CoSeBr (No. 59) / r2SCAN (remark: doubtful: it includes the strain energy of another functional's geometry) / formation energy per atom: -0.47 eV per atom
cerous sulfide (No. 62), (010) face, 7.9 Å thin film / MACE-MPA-0 (machine-learned potential) / surface energy: 0.83 J/m2
Ga₄NP₂As (No. 156), (112̄0) face, 7.4 Å thin film / HSE06 / E_vac − E_VBM: 5.65 eV
NbRh7 (Fm-3m), neutral Nb-on-Rh antisite (next to 12 Rh), 32-atom cell / r2SCAN+rVV10+SOC / electronic DOS in a window of about ±0.4 eV centered on the Fermi energy: 0.957 states/eV per atom
ordered In₀.₇₅Al₀.₂₅P₀.₅Sb₀.₅ (No. 6), tin on the indium site (site 3 of 3), 1 out of 12 / HSE06 (remark: doubtful: it includes the strain energy of another functional's geometry) / substitutional energy: 1.30 eV
La₅PSe₄ (No. 139), (110) face, 9.0 Å thin film / optB88-vdW (remark: doubtful: it includes the strain energy of another functional's geometry) / surface energy: 0.70 J/m2
ScBiO₃ (No. 148), neutral bismuth on the scandium site, relative to the pure elements, supercell of 30 atoms / PBEsol / ΔEf: 6.23 eV
Ga4SiO8 (C2/m), (001) surface, 15.1 Å film / PBEsol+D3(BJ) / electron affinity χ: 5.44 eV
IrZn8 (I4/mmm), (100) surface, 4.1 Å film / HSE06 (remark: doubtful: it includes the strain energy of another functional's geometry) / surface energy: 0.91 J/m2
KAg₃Te₂ (No. 12), (110) face, 8.6 Å thin film / PBEsol / surface energy: 0.30 J/m2
VBr₂I (No. 63), selenium on the bromine site, 1 out of 16 / HSE06+D3(BJ) / total spin moment ms of the cell: 15 μ_B / largest atomic spin magnetic moment: 1.935 μ_B
Sc₄Ni₂ZnGa (No. 166), platinum on the nickel site, 1 out of 8 / r2SCAN / lattice parameter a: 4.587 Å / lattice parameter c: 22.69 Å / ⟨dNN⟩ (dopant site, 8-fold coordination): 2.851 Å / per-atom volume change ΔV/V0: 0.841 %
Ti₈C₃N₂ (No. 12), (110) face, 15.4 Å thin film / r2SCAN+D3(BJ)-ATM / work function Φ: 3.25 eV
LaY₂In₆ (No. 191) / r2SCAN / lattice parameter a: 8.556 Å / lattice parameter c: 3.723 Å
L12 trinickel silicide, (311) face, 5.2 Å thin film / HSE06 (remark: doubtful: it includes the strain energy of another functional's geometry) / surface energy: 2.32 J/m2
Fe₄TiSi₃ (No. 123) / PBEsol / electronic DOS in a window of about ±0.4 eV centered on the Fermi energy: 0.396 states/eV per atom
MgBrAt (No. 12), sodium on the magnesium site, 1 out of 12 / rVV10 / calculated largest Eg near the Fermi energy: 2.158 eV / calculated energy of the lowest unoccupied state relative to the highest occupied state: 0.000 eV
ordered Mg₀.₅Cd₀.₅Te (No. 31) / HSE06 / calculated smallest direct gap: 2.288 eV
Rb₂Te₅ (No. 12), (001) face, 5.1 Å thin film / LDA (remark: doubtful: it includes the strain energy of another functional's geometry) / surface energy: 0.23 J/m2
ZrNbW₂N₄ (No. 187), neutral tungsten on the niobium site, relative to the pure elements, supercell of 32 atoms / r2SCAN-L (remark: doubtful: it includes the strain energy of another functional's geometry) / ΔEf: 2.55 eV
Sc4Ga2CN (P-3m1), neutral N vacancy, 32-atom cell, from the pure elements / HSE06 (remark: doubtful: it includes the strain energy of another functional's geometry) / ΔEf: 4.61 eV
RhNi3 (Pm-3m), (111) surface, 6.2 Å film / HSE06 / electronic DOS in a window of about ±0.2 eV centered on the Fermi energy: 0.243 states/eV per atom / spin polarization P close to the Fermi level: -15.11 % / largest atomic spin magnetic moment: 1.142 μ_B
SrRuP (P4/nmm), neutral Sr vacancy, 24-atom cell / vdW-DF3-opt2 / electronic DOS in a window of about ±0.4 eV centered on the Fermi energy: 0.547 states/eV per atom
IrRh₆Co₇ (No. 156), copper on the cobalt site (site 7 of 7), 14.3% Cu doping / LDA / electronic DOS in a window of about ±0.4 eV centered on the Fermi energy: 1.340 states/eV per atom / spin polarization P close to the Fermi level: -4.91 % / total spin moment ms of the cell: 10.7 μ_B / largest atomic spin magnetic moment: 1.636 μ_B
RuCuAl₄ (No. 123), neutral missing copper atom, biaxially strained by +0.75% in the (001) plane, supercell of 24 atoms, pure-element chemical potentials / PET-MAD-S 1.6 (machine-learned potential) / ΔEf: 1.10 eV
RbCrC₂O₆ (No. 148), neutral missing carbon atom, 40 atoms per supercell / HSE06 (remark: doubtful) / calculated largest Eg near the Fermi energy: 1.159 eV
Rb₂Ag₂HfS₄ (No. 21), antimony on the hafnium site, 1 out of 4 / HSE06 / lattice parameter a: 6.171 Å / unit-cell parameter b: 13.65 Å / lattice parameter c: 6.142 Å / ⟨dNN⟩ (dopant site, 4-fold coordination): 2.490 Å / per-atom volume change ΔV/V0: 1.116 %
BiSb5Se6Te3 (Cm), sheet, 1 layer / HSE06+D3(BJ) / E_vac − E_VBM: 5.79 eV
strontium metasilicate (No. 221), scandium on the strontium site, 1 out of 8 / TASK / total spin moment ms of the cell: 0.910 μ_B / largest atomic spin magnetic moment: 0.800 μ_B
Mn3CoSi4 (R3), Zn substituting for Co, 1 in 4 / r2SCAN / lattice parameter a: 6.400 Å / lattice parameter c: 7.829 Å / ⟨dNN⟩ (dopant site, 13-fold coordination): 2.629 Å / per-atom volume change ΔV/V0: 0.648 %
half-Heusler HfPtPb / r2SCAN+SOC (remark: doubtful: it includes the strain energy of another functional's geometry) / formation energy per atom: -0.78 eV per atom
ordered CdS₀.₇₅Te₀.₂₅ (No. 6), neutral sulfur on the tellurium site, relative to the pure elements, supercell of 32 atoms / AM05 (remark: doubtful: it includes the strain energy of another functional's geometry) / ΔEf: -0.67 eV